Computed values

[DFT-r2SCAN] amorphous multicomponent oxide with In, Ga and Zn cations in a mole ratio of 4:1:1, In atom (bonded to 5 O; to 4 O without the defect; 2.72 Å from the defect) at interstitial H (charge -1; as a hydroxyl; nearest metals In at 2.6 Å, In at 2.7 Å, In at 2.7 Å, In at 2.7 Å and In at 2.7 Å) (remark: not checked against measurements; a learned potential made the glass; the structure isn't a minimum in HSE06; it may ionize in a larger cell; metals trap two of the electrons, and in HSE06 such forms are almost never as stable as charge +1; without the cell's charged background, about 0.2 eV higher per unit of positive charge; with the core hole its sign may differ): In 1s binding energy shift in the initial-state approximation, relative to the In mean in the pristine film = 0.14 eV, change in the atom's initial-state In 1s binding energy on introducing the defect = -0.06 eV